Calculated properties

C6H11Cl5OZr [P-1] / r²SCAN+rVV10 / effective mass of electrons 8.50 m_e
Na2InF5 [Cmcm] / DFT-r2SCAN / effective mass of electrons 0.66 m_e
Cs2ZrGe2O7 [C2/c] / DFT-r2SCAN / effective mass of electrons 0.59 m_e
LaMn3Sc4O12 [Im-3] / r²SCAN+U / effective mass of electrons 3.90 m_e
Na1 Rb1 Se3 [Cmc2_1] / r²SCAN+rVV10 / effective mass of electrons 0.57 m_e
F4 Rb1 Tl1 [Pbcm] / DFT-r2SCAN / effective mass of electrons 0.76 m_e
As1 O25 Ta9 [I-4] / DFT-r2SCAN / effective mass of electrons 1.10 m_e
Ba2 Bi1 O6 Tc1 [I4/m] / DFT-r2SCAN / effective mass of electrons 2.70 m_e